Calculated properties

ScCu4In in F-43m | r²SCAN | compression modulus 128 GPa
Y4RhZn3 in P4/mmm, No. 123 | r²SCAN | compression modulus 75 GPa
SrGeSe2 in Pmc21, No. 26 | r2SCAN+rVV10 | compression modulus 43 GPa
Nb3AsSe3 in P63/m, No. 176 | r²SCAN | compression modulus 84 GPa
DyAlGe in Cmcm, No. 63 | r²SCAN | compression modulus 90 GPa
Ta4Mo3Fe in Pmmm, No. 47 | r²SCAN | compression modulus 227 GPa
DyRu2Zn20 in Fd-3m, No. 227 | r²SCAN | compression modulus 107 GPa
triclinic CaGe2O5 | r²SCAN | compression modulus 136 GPa